beta-germanium nitride(0001) [P63/m], t_film = 6.2 Å by PW91 -> electron affinity 4.96 eV
romarchite (tin monoxide), 2D sheet, 2-layer slab by BLYP -> electron affinity 3.13 eV; vs observed: SnO (P4/nmm): electron affinity = 3.8 eV (printed film about 4 nm thick, UPS)
Cs2PtI6 [Fm-3m], (111) surface, 13.0 Å film by DFT-PBEsol -> electron affinity 4.77 eV
In5PAs4 [R3m], (11-20) surface, 4.3 Å film by DFT-PBE -> electron affinity 3.59 eV